Computed values

Ba4Sr4SiGe3 (space group P-43m) by DFT-r2SCAN -> mean atomic volume 40.4 Å^3/atom
Co$_4$NiIn$_5$ (space group P4/mmm) by DFT-r2SCAN (remark: doubtful) -> lowest Γ-point phonon frequency excluding acoustic modes (imaginary reported as negative) 58.82 cm-1